{"compound": "CrNiPt2", "space_group": "I4/mmm", "method": "r2SCAN", "quadrupole coupling size (Ni) [MHz]": 3.44, "highest NQR line (Ni) [MHz]": 1.73, "field gradient Vzz (Pt) [×10²¹ V/m²]": 7.75, "field gradient's asymmetry (Pt)": 0.23}
{"compound": "BaMg2Ir2", "space_group": "I4/mmm", "system": "Ir-193 Mossbauer data", "method": "r2SCAN", "quadrupole splitting (Ir) [mm/s]": 1.27, "field gradient Vzz (Ir) [×10²¹ V/m²]": 8.21, "field gradient's asymmetry (Ir)": 0.00}
{"compound": "zinc-blende GaAs", "space_group": "F-43m", "system": "Ga on As's site next to Se on As's site", "method": "HSE06", "remark": "another spin is within 0.1 eV", "net spin moment (charge +1) [μB]": 2}
{"compound": "BaAu2Ge2", "space_group": "I4/mmm", "method": "r2SCAN", "quadrupole coupling size (Au) [MHz]": 39.9, "highest NQR line (Au) [MHz]": 20.0}
{"compound": "Ta3W(PO4)6", "space_group": "R3", "system": "at T = 300 K", "method": "r2SCAN+U", "lattice thermal conductivity [W/(m K)]": 1.7, "isotopically pure lattice thermal conductivity [W/(m K)]": 1.7, "lattice thermal conductivity in 100 nm grains [W/(m K)]": 1.4, "lattice thermal diffusivity [mm²/s]": 0.93, "heat capacity weighted anharmonic linewidth percent of frequency": 2.3}
{"compound": "ScPdPtAu", "space_group": "I-4m2", "system": "Au-197 Mossbauer data", "method": "r2SCAN", "quadrupole splitting (Au) [mm/s]": -2.49, "field gradient Vzz (Au) [×10²¹ V/m²]": -23.4, "field gradient's asymmetry (Au)": 0.00}
{"compound": "TaVMn2Ir2Al2", "space_group": "P-4m2", "method": "r2SCAN", "field gradient Vzz (Ta) [×10²¹ V/m²]": -1.02, "quadrupole coupling size (Ta) [MHz]": 78.3, "highest NQR line (Ta) [MHz]": 16.8}
{"compound": "Ba2SrWO6", "space_group": "R-3", "system": "La dopant on a Ba site (LaBa), growth conditions giving the lowest defect formation energy", "method": "r2SCAN with HSE06 band edges", "remark": "further charges may be stable", "formation energy with Fermi level at valence band top (charge +1) [eV]": -2.98, "formation energy with Fermi level at valence band top (charge 0) [eV]": 0.86}
{"compound": "Cs3PdO2", "space_group": "Pnnm", "method": "r2SCAN+rVV10", "mean Bader basin volume (Cs) [Å³]": 35.1, "mean Bader basin volume (Pd) [Å³]": 30.9, "mean Bader basin volume (O) [Å³]": 16.5}
{"compound": "KRuV2O8", "space_group": "C2/m", "method": "r2SCAN", "electron mass (along a) [m_e]": 1.1, "electron mass (along b) [m_e]": 1.9}
{"compound": "Ag3FeO4", "space_group": "I-42m", "method": "r2SCAN", "spin wave stiffness [meV Å²]": 719, "exchange stiffness [pJ/m]": 7.4}
{"compound": "Pb2CdUO6", "space_group": "P2_1/c", "system": "valence-band holes", "method": "r2SCAN with spin–orbit coupling", "highest power factor over relaxation time (900 K) [×10¹⁰ W/(m K² s)]": 19}
{"compound": "Co3B/4H-SiC(0001)", "method": "r2SCAN", "interface energy [J/m²]": 1.74}
{"compound": "SrPuIrO6", "space_group": "P-31c", "method": "r2SCAN+U", "quadrupole coupling size (Ir) [MHz]": 434, "highest NQR line (Ir) [MHz]": 228}
{"compound": "Sc2Pt2Ge3", "space_group": "Cmcm", "method": "r2SCAN", "field gradient Vzz (Pt) [×10²¹ V/m²]": -8.54, "field gradient's asymmetry (Pt)": 0.36}
{"compound": "Mg3NbPt4", "space_group": "P4/mmm", "method": "r2SCAN", "field gradient Vzz (Nb) [×10²¹ V/m²]": 0.44, "quadrupole coupling size (Nb) [MHz]": 3.43, "highest NQR line (Nb) [MHz]": 0.571}
{"compound": "Mg2MnSnO6", "space_group": "R3", "method": "r2SCAN with spin–orbit coupling", "orbital moments (spins along c, Mn) [μB]": -0.016, "orbital moments (spins along a, Mn) [μB]": -0.016}
{"compound": "cubic Cu(110) on rhombohedral Ge4As2Te7(0001)", "method": "r2SCAN+rVV10 with HSE06 band edges", "remark": "this method failed a lab check: a barrier's change between two metals on one substrate", "electron barrier [eV]": -0.06, "hole barrier [eV]": 0.18}
{"compound": "cubic InSb(110)/monoclinic Bi2In4S9(001) heterojunction", "method": "r2SCAN+rVV10 with HSE06 band edges", "remark": "this method missed its lab check", "conduction offset (film less substrate) [eV]": -0.72}
{"compound": "CoNiZnAl", "space_group": "P4mm", "method": "r2SCAN with spin–orbit coupling", "orbital moments (spins along c, Co) [μB]": 0.045, "orbital moments (spins along a, Co) [μB]": 0.046}
{"compound": "Ba5NbN4F2", "space_group": "Amm2", "method": "r2SCAN", "electron mass (along b) [m_e]": 0.78, "electron mass (along c) [m_e]": 1.1, "electron mass (along a) [m_e]": 1.4}
{"compound": "MnRh5Ga4", "space_group": "P4/mmm", "method": "r2SCAN with spin–orbit coupling", "magnetic anisotropy constant [MJ/m³]": -0.032, "magnetic anisotropy energy [meV per magnetic atom]": -0.027}
{"compound": "SnB4O7", "space_group": "Pmn21", "system": "interstitial B", "method": "r2SCAN with HSE06 band edges", "remark": "further charges may be stable", "zero phonon line (hole capture at charge +2) [eV]": 3.00, "relaxation energy (hole capture at charge +2) [eV]": 1.37, "mean phonon energy (hole capture at charge +2) [meV]": 85, "classical barrier to nonradiative capture (hole capture at charge +2) [eV]": 0.48, "emission peak if radiative (hole capture at charge +2) [eV]": 1.63, "emission width at 300 K (hole capture at charge +2) [eV]": 0.84}
{"compound": "Sr5Ge2As", "space_group": "I4/mcm", "method": "r2SCAN", "energy above hull [meV/atom]": 23, "cohesive energy [eV/atom]": 3.30}